Formula  System  Method  Remark  Result
baddeleyite-type HfO2  H–Si defect pair (H_i–Si_Hf), net charge +1 e  r2SCAN  -  net atomic charge from Bader analysis for one O atom 1.2 Å from the center of the defect -1.51 e; net atomic charge from Bader analysis for one O atom 1.9 Å from the center of the defect -1.39 e; average Bader charge of 2 O atoms 2.2 Å from the defect center -1.50 e; net atomic charge from Bader analysis for one O atom 2.5 Å from the center of the defect -1.29 e; net atomic charge from Bader analysis for one O atom 2.6 Å from the center of the defect -1.47 e; net atomic charge from Bader analysis for one O atom 2.7 Å from the center of the defect -1.30 e
Si(100)-(2×1), with one Cl on each dimer atom  reaction Cl* + AsH3 → AsH2* + HCl, 1.18 nm² cell, gas at 10 Pa  transition-state theory on optB88-vdW//r2SCAN+rVV10  r2SCAN+rVV10 missed its lab check on sticking probabilities  log10(net TOF / s⁻¹) at 150 °C, without competing reactions -11.2; log10(net TOF / s⁻¹) at 250 °C, without competing reactions -8.9; log10(net TOF / s⁻¹) at 350 °C, without competing reactions -7.3; log10(net TOF / s⁻¹) at 450 °C, without competing reactions -6.1
clean copper (111) surface  reaction Ru(tmm)(CO)3 → Ru(tmm)(CO)2* + CO* (Ru(tmm)(CO)3 = tricarbonyl(trimethylenemethane)ruthenium) at a full inhibitor layer of benzenethiol (bound by PhSH → C6H5S* + ½ H2; 5.4 per nm²), less one molecule per cell,, supercell area 1.48 nm², p_gas = 10 Pa  transition-state theory on optB88-vdW//r2SCAN+rVV10  not checked against measurements; a higher saddle may lie on the way; a lower path may exist; the inhibitors move aside, over an unknown barrier; the product can fall back, so it assumes a further step that takes 1 s; with estimated vibrations  log10(net TOF / s⁻¹) at 150 °C, without competing reactions -54.6; log10(net TOF / s⁻¹) at 250 °C, without competing reactions -46.7; log10(net TOF / s⁻¹) at 350 °C, without competing reactions -41.3
Be-doped InP (F-43m, 6.25% of In sites substituted, 1.2×10²¹ cm⁻³)  neutral dopants in a periodic supercell, lattice constants fixed at the undoped r2SCAN+rVV10 values, without SOC  TASK on r2SCAN geometries  the same calculation in HSE06 missed its lab check  increase in the optical absorption threshold energy 0.494 eV; m*_h,opt 0.540 m_e; unscreened free-carrier plasma energy 1.77 eV